Simulation summary

formula & space group & functional & enthalpy of formation [eV per atom] \\
\hline
cadmium zinc tin oxide CdZn$_3$Sn$_2$O$_8$ & R$\bar{3}$m & DFT-PBEsol & -1.40 \\